| Compound | Space group | Method | AFQMC atomization energy per atom [eV atom⁻¹] | Correlation fraction of the cohesive energy (E<sub>coh</sub>^corr/E<sub>coh</sub>) [%] |
|---|---|---|---|---|
| KRbS | Pnma | AFQMC on cohesion (with the RPA's size correction) | 2.794 | 37 |
| chalcopyrite AgInS2 | I-42d | AFQMC on cohesion (with the RPA's size correction) | 3.46 | 43.3 |